Computed values

NbIr<sub>2</sub>Cu (space group I4/mmm) by HSE06 -> bulk modulus 278 GPa
ScOCl (space group Pmmn), sheet, 1 layer by SG4 (remark: doubtful) -> hole effective mass m<sub>h</sub>* harmonically averaged over directions 0.729 m_0
ordered Rb<sub>0.4</sub>Na<sub>0.6</sub>Br(010) slab (space group C2/m), 6.7 Å film by HSE12s -> computed band gap 4.42 eV
Y<sub>2</sub>Fe<sub>3</sub>Al (space group R-3m), V<sub>Y</sub><sup>0</sup> center, 24-atom cell by r2SCAN -> mean outward relaxation of the nearest neighbours around the defect -0.016 angstrom, maximum host-atom displacement 1.105 angstrom
TiNb<sub>2</sub>Zn<sub>6</sub>(10-10) slab (space group P6/mmm), 6.3 Å film by TM -> work function Φ 4.91 eV
Ga<sub>3</sub>AlAs<sub>2</sub>Sb<sub>2</sub> (space group Pm), In<sub>Ga</sub> center (site 3 of 3), 1 in 12 by r2SCAN+SOC (remark: doubtful: it includes the strain energy of another functional's geometry) -> substitutional energy 0.36 eV
HfTaW<sub>2</sub>Si<sub>2</sub>(110) slab (space group Fmm2), 6.5 Å film by r2SCAN -> work function Φ 4.12 eV
ScPt<sub>2</sub>Si (space group Cmcm) by r2SCAN -> Debye characteristic temperature from elastic data 338.8 K
Ti<sub>6</sub>Ru<sub>5</sub>Ir(001) slab (space group Immm), 12.9 Å film by HISS -> D(E) averaged from about 0.2 eV below to about 0.2 eV above E<sub>F</sub> 0.412 states/eV per atom
Y<sub>2</sub>Pd<sub>4</sub>GaSn<sub>3</sub> (space group C222) by HSE06 -> D(E) averaged from about 0.4 eV below to about 0.4 eV above E<sub>F</sub> 0.408 states/eV per atom
ZrSe2 (space group R-3m), sheet, 3 layers by r2SCAN+D3(BJ)-ATM -> hole effective mass m<sub>h</sub>* harmonically averaged over directions 0.204 m_0
Ti<sub>2</sub>V<sub>2</sub>GaS<sub>8</sub>(110) slab (space group Imm2), 9.7 Å film by PBEsol -> specific surface energy 0.38 J m-2